* AlO3Sc (R3): HSEsol calculated VBM–CBM gap 6.26 eV
* half-Heusler BiNiSc: HSE calculated VBM–CBM gap 0.28 eV
* InAlO3 (R3c): PW91 calculated VBM–CBM gap 2.30 eV
* Y3ScSi6N8O6 (Cm): GGA-PBEsol calculated VBM–CBM gap 2.58 eV
* FeGeNi2 (P4/mmm): DFT-LDA (remark: not the ground state) calculated VBM–CBM gap 0.00 eV
* SSe2TeZr2 (P3m1), +2% uniaxial strain along [1-100]: r2SCAN+rVV10 calculated VBM–CBM gap 0.00 eV
* Li2Fe2PAs (P4mm), spins alternating (001) planes: GGA-PBEsol calculated VBM–CBM gap 0.00 eV
* AlGa3La2Ni2 (Amm2), -3% biaxial strain in the (010) plane: GGA-PBE calculated VBM–CBM gap 0.00 eV
* AlN (P-6m2): GGA-PBE (remark: doubtful: the gap is so narrow that the bands may be crossed or inverted) calculated VBM–CBM gap 0.13 eV; vs measured: AlN (phase not stated): band gap 6.28 eV (5 K, direct, optical absorption)
* ordered Ti0.5Zr0.5N (P-6m2): r2SCAN+SOC calculated VBM–CBM gap 0.00 eV
* LiMgNiY2 (Cmmm): DFT-LDA calculated VBM–CBM gap 0.00 eV
* BaCPd2Te (P4mm): PBE+SOC calculated VBM–CBM gap 0.00 eV